Computed values

compound  space group  functional  result
monoclinic KTcPO5  C2  hybrid DFT (HSE06)  atomic volume 13.2 Å^3/atom
monoclinic CuSc2Te2F4  C2/m  r²SCAN+rVV10  formation energy -2.77 eV/atom
orthorhombic HfNiH3  Cmcm  DFT (r2SCAN)  magnetic moment 0.00 μB/atom
tetragonal Ti2OSe2  P4/mmm  r²SCAN+rVV10  formation energy -1.75 eV/atom